First-principles data

| Formula | Space group | Case | Theory | Remark | Quadrupole coupling eQVzz/h of ¹⁴N [MHz] | Net spin on the atom (in its Voronoi cell) [electrons] |
|---|---|---|---|---|---|---|
| beta-Si3N4 | P63/m | H(i)-H(i) associate, charge -1, spin 1/2, about Cs symmetry, nucleus: N with 3 Si at 1.71 to 1.75 Å, 1.75 Å from the atom with the most spin, mean of 2 alike, the lower in isotropic coupling's size of 2 such | r²SCAN on HSE06 geometries | this charge is never the stable one | -2.31 | 0.038 |
| sinoite (Si2N2O) | - | Va(O)-Va(O) associate, charge +1, spin 1/2, about Cs symmetry, nucleus: N with 3 Si at 1.69 to 1.75 Å, 1.69 Å from the atom with the most spin, mean of 2 alike | r²SCAN on HSE06 geometries | this charge is never the stable one | -1.81 | 0.055 |
| wurtzite AlN | - | C(N)-H(i) associate, charge +1, spin 1/2, about Cs symmetry, nucleus: N with 4 Al at 1.85 to 1.92 Å, 3.09 Å from the atom with the most spin, mean of 2 alike | r²SCAN on HSE06 geometries | - | 0.27 | 0.048 |
| wurtzite GaN | - | Ga(i), charge +2, spin 1/2, about C3v symmetry, nucleus: N with 5 Ga at 1.95 to 2.23 Å, 1.95 Å from the atom with the most spin, mean of 3 alike | r²SCAN on HSE06 geometries | - | 0.71 | 0.070 |